Compound; Symmetry; Method; Volume per atom [A^3/atom]
W4S3Se5; P3m1; rVV10; 20.3
Nb2Sn; Cmmm; optB88-vdW; 19.5